{"formula": "monoclinic Ca₄SO₃Cl₄", "sg": "C2", "xc": "SevenNet-0 (machine-learned potential)", "remark": "doubtful: it includes the strain energy of another functional's geometry", "CaOCl–CaSCl mixing energy (C2/m endmembers as reference) [meV atom⁻¹]": 10.46}
{"formula": "monoclinic Ca₄S₃OCl₄", "sg": "C2", "xc": "optB88-vdW", "remark": "doubtful: it includes the strain energy of another functional's geometry", "CaOCl–CaSCl mixing energy (C2/m endmembers as reference) [meV atom⁻¹]": 4.747}